Simulation summary

[Ce(C5H7O2)(OH)(H2O)6]²⁺ in aqueous solution, tricapped trigonal prismatic, singlet, ligand bound by 2 carbonyl O; ligand, in any protonation state: acetylacetonate by B3LYP-D4/C-PCM with no outer waters -> harmonic frequency of the highest-energy normal mode 3836 cm-1